DFT-PBEsol gives MgAs2O6 [P-31m] (remark: without LO-TO splitting) an ω$_{max}$(Γ) of 726 1/cm.
SCAN predicts that Ni$_2$PtCo [P4/mmm, #123] has a magnetic moment of 1.1 μB/atom.
DFT (r2SCAN) gives Ag$_2$Al$_2$Se$_2$TeS [P1, #1] a lattice constant a of 5.926 Å, a unit-cell parameter b of 6.150 Å, a cell length c of 6.883 Å, a theoretical density of 4.862 g/cm^3, a mean nearest-neighbour distance of 2.421 Å and a distance from sulfur to the closest atom in its first coordination shell of 2.276 Å.
MACE-MPA-0 (machine-learned potential) gives ScCoPdIn [F-43m] a bulk modulus of 118 GPa.
DFT (LDA) gives Mn$_2$SnSe$_4$ [Cmmm, #65] a near-Fermi-level density of states (DOS, window half-width ≈ 0.2 eV) of 0.242 states/eV per atom and a largest local magnetic moment (spin contribution) of 4.104 Bohr magnetons.
DFT-PBEsol gives Ge$_3$Se$_4$O$_2$ [P1, #1] a mean electronic dielectric constant ε$_∞$ of 8.133 and a polarization-averaged long-wavelength refractive index of 2.852.
DFT (r2SCAN) gives NbO-type WN (-2% biaxial strain in the (001) plane) a phonon-limited basal-plane resistivity at 300 K of 16.91 μΩ·cm, a ρ$_c$ (phonon-limited, 300 K) of 17.80 μΩ·cm, an electron-phonon coupling constant λ of 0.535 and an electronic mean free path at T = 300 K of 7.088 nm.
PET-OMat-S (machine-learned potential) gives CaIr$_2$SiP [I4mm, #107] a second-order elastic constant C$_{44}$ of 77.39 GPa, a Poisson's ratio (Voigt–Reuss–Hill average) of 0.243, a polycrystalline longitudinal sound velocity of 5.258 km s⁻¹, an aggregate shear-wave velocity V$_S$ of 3.063 km s⁻¹ and a Debye characteristic temperature from elastic data of 398.1 K.